DFT results

compound  symmetry  method  remark  mixing energy relative to Mg5Al3 and Mg5Zn3 in the Amm2 structure [meV/atom]
ordered Mg2.5Zn0.5Al  Amm2  r²SCAN  doubtful  11.90